We ran HISS on an In-site vacancy near the interface of HfO₂ atop In-terminated InAs(001) ((2 As, 2 O)-coordinated site in InAs, d = 1.0 Å from interface 2, lower cation-terminated (001) face in contact with HfO₂) (remark: one site in one model; one charge is only metastable; the defect moves or rebonds away from this site; includes a wider rearrangement of the stack; the same calculation in HSE06 missed its lab check) and found that its -1/-2 trap level above the InAs valence band edge is 1.70 eV and its -1/-3 trap level above the InAs valence band edge is 1.26 eV.